Calculated properties

We ran PBEsol on brittle cleavage along a (0001) sheet of Se solutes occupying Co lattice sites in hexagonal Co (P6₃/mmc, #194) (4.78 Se atoms/nm² (1 per 4 primitive surface cells), charge-neutral supercell, cleaved between atomic layers 1.98 Å apart, Se on the relaxed cleavage surface) and found that its QTAIM atomic charge q(Se) is -0.39 e, its closest Se-Co contact is 2.345 Å, its Se height above the topmost host atom is 0.90 Å and its local magnetic moment on Se is 0.00 μ_B.
We ran r2SCAN on O-site Se at the (11-20) prism-plane stacking fault in hexagonal ZnO (P6₃mc, #186) (R = 1/2[1-101], q = 0) and found that its Bader charge of Se at the site nearest the fault plane is -0.91 e, its shortest interatomic distance from Se at the site adjacent to the fault plane (closest site) is 2.343 Å, its QTAIM charge of Se at a site remote from the fault is -0.88 e, its Se nearest-neighbour distance far from the fault plane is 2.336 Å and its ΔV_rel at a site remote from the fault plane is 15.4 Å3.